crystal & symmetry & case & theory & remark & result & experiment \\
\hline
minium (red lead) & - & - & DFT (PBEsol) & - & direction-averaged hole mass m$_h$ (harmonic mean) 1.075 m_0 & - \\
tetragonal strontium hafnate & - & - & DFT (PBEsol) & - & conduction-band effective mass 0.62 m_0 & - \\
monoclinic Al$_3$PSb$_2$ & No. 8 & tin substitutional on aluminum (next to 2 P and 2 Sb), substituted fraction x = 1/15 & r2SCAN meta-GGA & doubtful: the moment doesn't fit the electron count, so bands are partly filled on this k-mesh & calculated max. energy gap near E$_F$ 0.544 eV; calculated energy gap between occupied and unoccupied states 0.000 eV & - \\
trigonal Ni$_2$RuSi$_6$ & No. 164 & (10$\bar{1}$0) face, 13.3-Å-thick slab & DFT (PBEsol) & - & γ$_{surf}$ 1.56 J/m² & - \\
orthorhombic Al$_2$PAs & No. 26 & - & DFT (PBE) & - & length of lattice vector a 3.964 angstrom; b 6.866 angstrom; c-axis length 6.509 angstrom; crystal density 2.997 g/cc; average nearest-neighbor distance 2.408 angstrom; mean bond length at the P site for 4-fold coordination 2.394 angstrom & - \\
A-type europium(III) oxide & No. 164 & (0001) face, 11.9-Å-thick slab & SevenNet-0 (machine-learned potential) & - & γ$_{surf}$ 0.52 J/m² & - \\
trigonal AgCoSb$_2$ & No. 164 & (10$\bar{1}$0) face, 10.4-Å-thick slab & DFT (PBEsol) & doubtful: it includes the strain energy of another functional's geometry & γ$_{surf}$ 0.95 J/m² & - \\
rhombohedral FeNi & No. 166 & (10$\bar{1}$0) face, 5.1-Å-thick slab & DFT-LDA & - & density of states within about 0.2 eV of the Fermi energy 1.148 states/eV per atom; spin polarisation near the Fermi level -69.18 %; largest atomic spin magnetic moment 2.993 Bohr magnetons & - \\
rhombohedral Al$_5$PAs$_4$ & No. 160 & (11$\bar{2}$0) face, 4.0-Å-thick slab & DFT (PBE) & - & average nearest-neighbor distance 2.385 angstrom; film thickness t from the outermost nuclear positions 2.538 angstrom; shortest interatomic distance d$_{min}$ 2.303 angstrom & - \\
Hf2ZrTiO8 & Pm & neutral Li interstitial, 24-atom cell, from the pure elements & DFT (PBE) & doubtful & ΔE$_f$ -0.68 eV & - \\
LaLuAl2O6 & R3 & - & DFT (PBE) & - & formation enthalpy -3.30 eV per atom & - \\
wurtzite magnesium telluride & - & neutral magnesium vacancy defect, in the tellurium-rich limit, using a cell of 36 atoms & PET-OMat-S (machine-learned potential) & - & ΔE$_f$ 1.60 eV & - \\
cubic PrBa$_2$SbO$_6$ & No. 225 & - & revTPSS & doubtful: the cells may be in different spin or electronic states, so their differences needn't come from the stated change & density of states within about 0.4 eV of the Fermi energy 0.428 states/eV per atom; spin polarisation near the Fermi level 99.90 %; largest atomic spin magnetic moment 1.898 Bohr magnetons & - \\
TaC & F-43m & (110) surface, 10.1 Å film & DFT-LDA & - & electron work function 4.33 eV & TaC (Fm-3m): work function 3.93 eV (298 K) \\
InGa5Te5Se & Cm & - & DFT-LDA & doubtful: it includes the strain energy of another functional's geometry & formation enthalpy -0.33 eV per atom & - \\
tetragonal Al$_4$PBi$_2$Sb & No. 121 & - & HSE06 hybrid DFT & - & calculated E$_g$ 1.14 eV & - \\